r²SCAN on HSE06 geometries gives the yttrium–gallium complex (Y(Al)–Ga(Al)) in α-aluminum oxide (#167) (charge -1, spin 1/2, about C1 symmetry, nucleus: O with 3 Al at 1.83 to 1.97 Å and 1 Ga at 1.88 Å, 1.88 Å from the atom with the most spin) (remark: this charge is never the stable one; in a test radical the isotropic part was over 25% off the all-electron value) an isotropic ¹⁷O hyperfine coupling a of -59.8 MHz and an axial ¹⁷O hyperfine coupling b (A∥ = a + 2b) of -5.70 MHz.
LAK on r²SCAN geometries gives AlSb (F-43m) at a substitutional Zn doping level of 2.7×10²⁰ cm⁻³ (Al-site dopant fraction x = 1.56%) (ordered doping with neutral centers, lattice parameters constrained to undoped r2SCAN+rVV10 values, excluding spin-orbit coupling) (remark: not checked against measurements) a dopant scattering potential for holes (rms matrix element times cell volume, between states 0.44 Å⁻¹ apart and 0.16 eV from the band edge) of 58 eV Å³.
G0W0@ωB97X-D3(BJ)//ωB97X-D3(BJ) gives gaseous BiF2 (name: bismuth difluoride) (remark: not checked against measurements) a binding energy of occupied level 7 (counted from the highest, with levels of like energy grouped) of 14.5 eV, a binding energy of occupied level 8 (counted from the highest, with levels of like energy grouped) of 15.0 eV, a binding energy of occupied level 9 (counted from the highest, with levels of like energy grouped) of 19.4 eV, a binding energy of occupied level 10 (counted from the highest, with levels of like energy grouped) of 20.2 eV and a binding energy of occupied level 11 (counted from the highest, with levels of like energy grouped) of 35.0 eV.
B3LYP-D4/C-PCM gives the third intermediate in the aqueous cleavage of the Si-N bond of Si(NHSiH3)2(NH2)-NHSiH3 (a cluster model of silicon nitride) by acid hydrolysis with H3O⁺ (3 further explicit waters, etchant at 1 mol/L, associative path; at this point: adduct) a Si-N distance (bond to the leaving group) of 1.754 Å and an angle between the new bond and the bond to the leaving group of 119 degrees.
r²SCAN+rVV10 gives a C atom (bonded to H and 2 C, and to 2 Mo of the surface) of intact adsorbed Mo(C6H6)2 on bare Mo(110) (coverage 0.89 per nm²) (remark: partly dissociated, with a bond stretched by over 18%) a bond length C-H of 1.12 Å, a shortest bond length C-C of 1.49 Å, a longest bond length C-C of 1.50 Å, a shortest bond length C-Mo (to the surface) of 2.40 Å, a longest bond length C-Mo (to the surface) of 2.46 Å and a height above the adsorbate-free surface's top heavy atom of 1.8 Å.
PBEsol gives N diffusion along the (11-24)[1-100] symmetric tilt grain boundary in hcp Ru (remark: the same calculation in r2SCAN missed its lab check) a migration barrier of the interstitial N (along [1-100]) of 1.74 eV and a migration barrier of the interstitial N (along [22-4-3]) of 1.41 eV.
HSE06 predicts that a vacant arsenic site near the boundary between the Al2O3 overlayer and indium-terminated InAs(001) (distance into InAs from interface 1 of 2.0 Å, interface 1 being the upper (001) face of InAs with cation termination, against Al2O3, neighbours 4 In) (remark: one site in one model; one charge is only metastable; includes a wider rearrangement of the stack; the defect moves or rebonds away from this site; not converged with the cell's size; this method missed its lab check; includes rebonding) has a vertical level above valence band of InAs (charge +2 to +3) of -0.28 eV, a relaxation energy after the vertical transition (charge +2 to +3) of 0.66 eV and a mass-weighted displacement ΔQ between the charge states (+3/+2) of 10.6 amu^½ Å.
rev-vdW-DF2 predicts that MoO2Cl2 on the Si-terminated (110) surface of Mo3Si precovered with 5.9 I/nm² (surface cell area 1.35 nm²) (remark: this method missed its lab check on clean surfaces; it may split as it lands; it binds differently on the clean surface) has a change in adsorption energy from the clean surface (positive if weaker) of 2.31 eV.
DD-r²SCAN gives Te on P's site next to a vacancy of Ga in zinc-blende GaP (F-43m) (in its lowest form at each charge) (remark: the spin is unsure; not checked against measurements) a relaxation volume (charge 0) of 4.4 Å³, a slope of the formation energy with tensile biaxial strain in the (001) plane (charge 0, minimum over orientations) of -59 meV/%, a slope of the formation energy with tensile biaxial strain in the (001) plane (charge 0, maximum over orientations) of -13 meV/%, a slope of the formation energy with tensile strain under uniaxial stress along [110] (charge 0, minimum over orientations) of -45 meV/% and a slope of the formation energy with tensile strain under uniaxial stress along [110] (charge 0, maximum over orientations) of 0 meV/%.
transition-state theory on RPBE with r²SCAN+rVV10's prefactor predicts that an isolated Ag adatom at the A-type step (square microfacet) of Ir(111) (remark: the same calculation in r2SCAN+rVV10 missed its lab check on barriers; only a scale, as the barrier is under 3 kT) has a rate per path of hopping on the terrace (100 °C) of 8.5e+10 s⁻¹, a rate per path of hopping on the terrace (250 °C) of 1.9e+11 s⁻¹ and a rate per path of hopping on the terrace (400 °C) of 2.9e+11 s⁻¹.
PW6B95-D3(BJ)//ωB97X-D3(BJ) predicts that the reactant adduct in the vapor-phase protolysis step RuCl4 + H2O2 → Ru(OOH)Cl3 + HCl (spin-zero state) (remark: not checked against measurements; a ground state's spin is unsure) has an enthalpy at 298 K relative to the separated reactants of -47.6 kJ/mol.
rev-vdW-DF2 gives an adsorbed Mg5 cluster on an α-cristobalite SiO2(101) slab with areal densities of 2.4 nm⁻² for OSi(CH3)3 and 2.4 nm⁻² for OH (lowest-lying isomer found, unreacted with the support) (remark: the same calculation in r2SCAN+rVV10 missed its lab check; may include a change of the surface itself; an atom lies within the surface; rests on an intact structure that is metastable against reacting with the surface) an energy per atom relative to the bulk metal of 1.00 eV, a binding energy per atom against free atoms (positive if bound) of 0.38 eV and an energy to split into adsorbed clusters of 3 and 2 atoms of 0.68 eV.
r²SCAN+rVV10 gives an isolated Ru adatom on Ta(110) with 25% Pb in the top layer (remark: probably depends on the cell's size; the added element's arrangement is assumed) a distance to the nearest Ta atom (at the easiest hop's saddle) of 2.27 Å, a height above the clean surface's outermost atom (at the easiest hop's saddle) of 1.01 Å, a Bader charge (at the easiest hop's saddle) of -0.75 e and a magnitude of its Hirshfeld spin moment (at the easiest hop's saddle) of 0.00 μB.
r2SCAN gives sodium diffusion via vacancies in NbAl3 (niobium trialuminide) (#139) (occupying the Al lattice site, associated with a missing Al atom) a Bader charge of Na (in the lowest state) of 0.70 e, a magnetic moment of Na (in the lowest state) of 0 μB, a relaxation volume (in the lowest state) of 4.9 Å³, a shortest Na-Nb distance (in the lowest state) of 2.81 Å and a shortest Na-Al distance (in the lowest state) of 2.87 Å.
HSE06 on r²SCAN+rVV10 geometries predicts that polar orthorhombic (Pca21) HfO2 with Ti on 12.5% of the cation sites ((111) film at 0% biaxial strain, one quasi-random Hf28Ti4O64 cell, uniform polarization reversal with oxygen crossing the cation planes, through Pbcm) has a calculated band gap (at the transition state) of 4.60 eV.
HSE06 predicts that the lithium–gallium complex (Li(Al)–Ga(Al)) in 2H-aluminum nitride (charge -1, spin 1/2, about Cs symmetry, nucleus: N with 2 Al at 1.88 Å, 1 Ga at 1.93 Å and 1 Li at 2.36 Å, with the most spin) has a net p spin on the atom (in its PAW sphere) of 0.494 electrons.
r2SCAN predicts that an unsupported Ø 1.58 nm nanowire with [110] axial orientation, made of NbP (niobium phosphide) (#109) (Nb29P29 per period, 58 atoms in total) (remark: not checked against measurements; partly reconstructed from the ideal cut; magnetic here, unlike the bulk, perhaps spuriously) has an excess energy over the bulk crystal (0 K) of 0.568 eV/atom and an excess energy per nominal surface area (0 K) of 2.24 J/m².
r²SCAN+rVV10 predicts that a parallel-plate capacitor of wurtzite-type Al0.67Sc0.33N(0001) with both Pt(111) plates grounded (8 cation planes thick, ordered alloy with zigzag chains of the rarer cation, fcc Pt strained to fit the film, abrupt single-domain model, polarized from bottom to top, with one added H atom in the layer of cation plane 4 from the bottom, one per 55 Å², neutral cell) (remark: not checked against measurements) has a distance from the added H to the nearest Sc (after relaxation) of 2.18 Å, a distance from the added H to the nearest N (after relaxation) of 1.03 Å and a distance from the added H to the nearest Al (after relaxation) of 2.10 Å.
LAK ΔSCF on r²SCAN geometries predicts that an In atom (neighbours O at 2.04, 2.15, 2.18 and 2.18 Å; H at 1.80 Å; nearest metal Zn at 2.85 Å; 1.8 Å from the defect) at interstitial H (charge -1; as H on metal; nearest metals In at 1.8 Å, Ga at 2.2 Å, Ga at 2.5 Å, Ga at 2.7 Å and In at 2.8 Å) in a-In–Ga–Zn–O with cation ratio In:Ga:Zn = 1:4:1 (remark: not checked against measurements; a learned potential made the glass; usually not the lowest form at this charge; includes a lasting rearrangement of the glass; without the cell's charged background, about 0.2 eV higher per unit of positive charge) has a core-level In 3d binding-energy shift (relative to its element's mean in the defect-free film) of -0.52 eV.
optB88-vdW//rev-vdW-DF2 gives SiFI3(ads) → SiFI2(ads) + I(ads) on tetragonal MoSi2(110) (Mo/Si termination) (remark: not checked against measurements) a reaction energy (each species adsorbed separately) of -0.66 eV.
r²SCAN+rVV10 predicts that the band of the bend of OH bonded to three La (the highest in wavenumber of 3 such; one mode per cell) at the reacting site before the step O-H* + MoO2Cl2 → O-MoO2Cl* + HCl on hydroxylated hexagonal La2O3(0001) with 10.0 × 10¹⁴ OH per cm² (cell area 1.2 nm²) (remark: such values missed their lab check in r2SCAN+rVV10; one of several forms of this termination) has a harmonic wavenumber of 730 cm-1 and a harmonic wavenumber with D in place of H of 527 cm-1.
r²SCAN+rVV10 gives the band of the rock of CH3 bonded to N (mixed with the antisymmetric deformation of CH3 bonded to N; the highest in wavenumber of 4 such; 2 modes per cell) at the reacting site after the step N-H* + Hf(NMe2)4 → N-Hf(NMe2)3* + HNMe2 on amorphous Si3N4 with 4.3 NH2 and 4.3 NH per nm² (1.2 nm² cell) (remark: one small patch, and a learned potential made the glass; the product may have lower forms) a share of the named motion in the band of 69 %.
rev-vdW-DF2 gives the reaction Hf(CH3)Cp2* → Hf(CH3)(Cp)* + (Cp)* on Si-terminated HfSi(210) (axes b < c < a) a Hf-C distance in the transition state (breaking bond) of 2.92 Å, a magnitude of the transition state's imaginary frequency (rigid slab) of 69 cm-1, a net Bader charge on the adsorbate in the transition state of -0.15 e and a zero-point correction to the forward barrier of -0.01 eV.
r2SCAN gives a Zn atom (bonded to 4 O; 3.38 Å from the defect) (the higher in coupling of 2 such) at interstitial H (charge -1; as H on metal; nearest metals Zn at 1.7 Å, Zn at 1.8 Å, Zn at 2.4 Å, Zn at 3.0 Å and Zn at 3.3 Å) in amorphous In-Zn mixed oxide with a molar In-to-Zn ratio of 1:3 (remark: such values missed their lab check; a learned potential made the glass; it may ionize in a larger cell; usually not the lowest form at this charge) a quadrupole coupling C_Q of ⁶⁷Zn of 37.3 MHz and a field-gradient asymmetry η of 0.60.